When NaCuTiSeS₂ (Cmcm) is calculated with r2SCAN meta-GGA, the quadrupole coupling size (Cu) is 6.72 MHz, the highest NQR line (Cu) is 3.83 MHz, the field gradient Vzz (Ti) is 3.15 ×10²¹ V/m², the field gradient's asymmetry (Ti) is 0.19, the quadrupole coupling size (Ti) is 18.8 MHz and the highest NQR line (Ti) is 4.01 MHz.